First-principles data

Calculations on the (100) surface plane of NaMg₂AlSe₄ (I4̄2m) (15.7 Å film) with BLYP+D3 yield a theoretical lowest direct bandgap of 1.724 eV.